Calculated properties

MoWS₄, two-dimensional crystal, uniaxial strain of +3% in the sheet plane, transverse to the shortest primitive vector
functional: PBEsol
unit-cell parameter a: 3.125 Å
lattice parameter b: 5.609 Å
mean nearest-neighbour distance: 2.395 Å
vertical distance between the top and bottom atoms: 3.099 Å
smallest first-neighbour distance of molybdenum: 2.393 Å
d_max from Mo to its first coordination shell: 2.425 Å

V₂Ti₄CN (No. 164)
functional: r2SCAN
unit-cell parameter a: 2.935 Å
lattice constant c: 13.98 Å
volumetric mass density: 5.084 g cm⁻³
mean nearest-neighbour distance: 2.271 Å

TlCu₂LaBa₂O₇ (No. 25)
functional: r2SCAN
unit-cell parameter a: 3.905 Å
lattice parameter b: 12.64 Å
lattice constant c: 3.934 Å
volumetric mass density: 7.327 g cm⁻³
mean nearest-neighbour distance: 2.172 Å
smallest first-neighbour distance of barium: 2.620 Å

AlGa₅N₄P₂ (No. 156)
functional: PBE
unit-cell parameter a: 3.413 Å
lattice constant c: 17.05 Å
volumetric mass density: 4.764 g cm⁻³
mean nearest-neighbour distance: 2.036 Å
smallest first-neighbour distance of gallium: 1.975 Å
d_max from Ga to its first coordination shell: 2.238 Å

CdGe2CuO4 (Pmm2), at 6 GPa
functional: PBE+D3(BJ)
unit-cell parameter a: 5.505 Å
lattice parameter b: 5.374 Å
lattice constant c: 3.196 Å
volumetric mass density: 6.766 g cm⁻³
mean nearest-neighbour distance: 2.038 Å
mean distance between the germanium site and the 4 closest atoms: 2.061 Å

In2GaAlAs4 (Pm), +2% biaxial strain in the (001) plane
functional: PBE
unit-cell parameter a: 7.073 Å
lattice parameter b: 4.292 Å
lattice constant c: 7.179 Å
volumetric mass density: 4.769 g cm⁻³
mean nearest-neighbour distance: 2.560 Å
smallest first-neighbour distance of gallium: 2.539 Å

Al₂Co (No. 65), P = 10 GPa
functional: LDA
unit-cell parameter a: 4.030 Å
lattice parameter b: 11.98 Å
lattice constant c: 2.875 Å
volumetric mass density: 5.403 g cm⁻³
mean nearest-neighbour distance: 2.409 Å
smallest first-neighbour distance of cobalt: 2.392 Å

TaBiPb₂O₆ (No. 38), (100) plane strained biaxially by +1.5%
functional: PBEsol
unit-cell parameter a: 7.990 Å
lattice parameter b: 6.425 Å
lattice constant c: 6.614 Å
volumetric mass density: 8.806 g cm⁻³
mean nearest-neighbour distance: 2.074 Å
smallest first-neighbour distance of tantalum: 1.844 Å